When an O atom (bonded to 2 Ga; to 2 Ga and 1 Zn without the defect; 2.57 Å from the defect) at an O vacancy (charge +2; the missing O was bonded to 1 In, 2 Ga and 1 Zn; nearest metals In at 2.4 Å, Ga at 2.5 Å, Zn at 2.5 Å, Ga at 2.7 Å and Ga at 3.3 Å) in reduced-density amorphous InGaZnO4 (ρ = 5.53 g cm⁻³) is calculated with r2SCAN (remark: not checked against measurements; a learned potential made the glass; without the cell's charged background, about 0.2 eV higher per unit of positive charge; with the core hole its sign may differ), the ΔEB(O 1s, initial state) with respect to the pristine-film O average is -0.35 eV and the O 1s binding energy shift in the initial-state approximation, relative to the same atom without the defect is -0.35 eV.
When an O atom (bonded to 4 In; 2.73 Å from the defect) at interstitial H (charge -1; as a hydroxyl; nearest metals Zn at 2.0 Å, In at 2.4 Å, In at 2.7 Å, In at 2.7 Å and In at 3.0 Å) in amorphous In-Zn oxide (In:Zn = 1:1) is calculated with r2SCAN (remark: not checked against measurements; a learned potential made the glass; metals trap two of the electrons, and in HSE06 such forms are almost never as stable as charge +1; without the cell's charged background, about 0.2 eV higher per unit of positive charge; with the core hole its sign may differ), the ΔEB(O 1s, initial state) with respect to the pristine-film O average is -0.24 eV and the O 1s binding energy shift in the initial-state approximation, relative to the same atom without the defect is 0.29 eV.